CuIr₃ in Cmmm, uniaxial strain ε = -1.2% along [100] by DFT (PBEsol) → lowest optical phonon frequency at Γ (imaginary shown as negative) 70.75 1/cm